DFT results

1. Sc2HfCu, (110) film, about 9 Å thick (on the ordered crystal's own axes), with Mn for the outermost Cu: PBEsol mean distance to the nearest neighbour 2.766 Å, height between the outermost atoms 6.693 Å, distance from a replaced site to the nearest atom of the rest of the film 2.764 Å
2. SrLaCuTe3 (space group P21/m, no. 11), (010) surface plane, 8.7-Å-thick slab: HSE06 mean distance to the nearest neighbour 2.866 Å, distance between the film's outermost nuclei 8.007 Å, shortest distance between two atoms 2.554 Å
3. Ca2Au6Sb (space group P-3m1, no. 164), (10-10) surface plane, 11.0-Å-thick slab: r2SCAN mean distance to the nearest neighbour 2.806 Å, distance between the film's outermost nuclei 9.518 Å, shortest distance between two atoms 2.663 Å
4. SrRuFeO6 (space group P312, no. 149), (11-20) surface plane, 10.1-Å-thick slab: r2SCAN mean distance to the nearest neighbour 1.868 Å, distance between the film's outermost nuclei 10.69 Å, shortest distance between two atoms 1.658 Å
5. V3CrAl2C2 (space group P3m1), (11-20) surface, 7.2 Å film: PBEsol mean distance to the nearest neighbour 2.094 Å, distance between the film's outermost nuclei 5.917 Å, shortest distance between two atoms 1.844 Å
6. MnGa3 (space group P42/mnm, no. 136), (100) surface plane, 12.3-Å-thick slab: PBEsol mean distance to the nearest neighbour 2.394 Å, distance between the film's outermost nuclei 10.71 Å, shortest distance between two atoms 2.242 Å
7. Rh5CoAl4, (110)-oriented slab, ~8 Å thick, outermost Al replaced by Ni: PBEsol mean distance to the nearest neighbour 2.481 Å, height between the outermost atoms 6.250 Å, distance from a replaced site to the nearest atom of the rest of the film 2.543 Å
8. RhCo (space group I41/amd, no. 141), (101) surface plane, 13.0-Å-thick slab: PBEsol mean distance to the nearest neighbour 2.495 Å, distance between the film's outermost nuclei 11.85 Å, shortest distance between two atoms 2.391 Å
9. ordered RuGe0.25Si0.75 (space group P4/mmm, no. 123), (110) surface plane, 10.4-Å-thick slab: r2SCAN mean distance to the nearest neighbour 2.479 Å, distance between the film's outermost nuclei 9.014 Å, shortest distance between two atoms 2.415 Å
10. InSn3, (0001)-oriented slab, ~11 Å thick, outermost In replaced by Pb: PBEsol mean distance to the nearest neighbour 3.245 Å, height between the outermost atoms 8.558 Å, distance from a replaced site to the nearest atom of the rest of the film 3.335 Å
11. Fe4ZnGa (space group C2/m, no. 12), (100) surface plane, 3.5-Å-thick slab: PBEsol mean distance to the nearest neighbour 2.252 Å, distance between the film's outermost nuclei 2.788 Å, shortest distance between two atoms 2.136 Å
12. BaCaZn (space group I4mm, no. 107), (100) surface plane, 13.5-Å-thick slab: r2SCAN mean distance to the nearest neighbour 3.212 Å, distance between the film's outermost nuclei 11.84 Å, shortest distance between two atoms 2.993 Å
13. AuAl (space group Pnma, no. 62), (010) surface plane, 5.3-Å-thick slab: r2SCAN mean distance to the nearest neighbour 2.524 Å, distance between the film's outermost nuclei 3.311 Å, shortest distance between two atoms 2.509 Å
14. NbTe2 (space group P63/mmc, no. 194), 2D slab, 3 ML: r2SCAN+D3(BJ) mean distance to the nearest neighbour 2.794 Å, height between the outermost atoms 17.18 Å, mean spacing of the layers 6.766 Å
15. YInO3 (space group Pnma), (100) surface, 5.8 Å film: HSE06 mean distance to the nearest neighbour 2.082 Å, distance between the film's outermost nuclei 4.621 Å, shortest distance between two atoms 2.052 Å
16. Zr2N2Se (space group P63/mmc, no. 194), (10-11) surface plane, 9.2-Å-thick slab: HSE06 mean distance to the nearest neighbour 2.169 Å, distance between the film's outermost nuclei 8.391 Å, shortest distance between two atoms 1.868 Å